First-principles data

compound, space group, case, theory, remark, low-frequency dielectric constant, experiment
Ba2MgF6, I4/mmm, -, GGA-PBEsol, -, 16.3, -
NaC2O2, C2/m, -, GGA-PBEsol, -, 5.8, -
tetragonal LiBiOSe, P4/nmm, -2.25% biaxial strain in the (001) plane, r²SCAN+D3(BJ), -, 44.9, -
Ga2O3, Pbcn, -, r²SCAN+D4, -, 15.5, "Ga2O3 (β, monoclinic, C2/m): static permittivity = 10"
orthorhombic InAlSe₂, Pnma, -, GGA-PBEsol, doubtful, 22.1, -
tetragonal RbNaSe, P4/nmm, -, GGA-PBEsol, -, 8.6, -
tetragonal Mg₄Zn₂GeO₈, I4/mmm, -, r²SCAN, -, 10.9, -
monoclinic Ba₂HgO₂Cl₂, C2/m, -, r²SCAN, -, 10.2, -
tetragonal Li₂GaBTe₄, I-4, -, r²SCAN, -, 9.0, -
cubic perovskite CsYbCl₃, Pm-3m, "+2.4% uniaxial strain along [110], other dimensions held", GGA-PBEsol, -, 10.2, -
monoclinic Al₃GaO₆, Pc, -, r²SCAN, -, 12.8, -
K2TiTeO6, Fm-3m, -, GGA-PBEsol, doubtful: two programs disagree under PBEsol, 37.2, -
LuScB2O6, R-3, -, GGA-PBEsol, -, 13.5, -
monoclinic LuScS₂O₆ClF, Pm, -, r²SCAN, -, 9.6, -
rhombohedral CdB₂GeO₆, R-3, on the lattice of MgB2GeO6, GGA-PBEsol, -, 9.1, -
cubic NaCaP, F-43m, -, GGA-PBEsol, -, 10.2, -
orthorhombic Cs₂K₃NaH₄Br₂, Amm2, -, r²SCAN+D4, -, 5.2, -
chalcopyrite silver aluminium diselenide, -, +1% uniaxial strain along [001], GGA-PBEsol, doubtful, 9.6, -
tetragonal RbLiZnSe₂, I-4m2, -, GGA-PBEsol, -, 10.3, -
monoclinic lead(II) zirconate (PbZrO₃), P2₁/m, at 8 GPa, r²SCAN, -, 25.7, PbZrO3 (Pbam) at ambient pressure: static permittivity = 200
CsCuC2, P42/mmc, -0.75% uniaxial strain along [110], r²SCAN, -, 6.7, -
monoclinic Zn₆S₅Te, Cm, -, GGA-PBEsol, doubtful, 9.8, -
rhombohedral yttrium monoaluminate (YAlO₃), R-3, -, GGA-PBEsol, -, 15.7, "YAlO3 (orthorhombic, Pnma): static permittivity = 16 (at 1 MHz)"
monoclinic YTl₂BiSe₃S, Pm, -, r²SCAN, -, 47.3, -
rhombohedral zinc metasilicate (ZnSiO₃), R3c, -, r²SCAN, -, 24.2, -
AgBa2Br5, C2/c, on the lattice of AgPb2Br5, r²SCAN, -, 7.6, -
monoclinic ScIn₂GaN₄, C2/m, -1.5% biaxial strain in the (010) plane, r²SCAN, -, 49.7, -
CsRbInGaO4, I-4, -, r²SCAN+D4, -, 10.9, -
H4MgCdO4, P1, -, GGA-PBEsol, -, 8.1, -
tetragonal BeZn₂S₂Se, I-4m2, -, GGA-PBEsol, -, 9.1, -
Rb2PdH6, Fm-3m, +1.6% uniaxial strain along [110], r²SCAN, -, 5.4, -
tetragonal Li₅PS, P4/mmm, -, r²SCAN, -, 15.0, -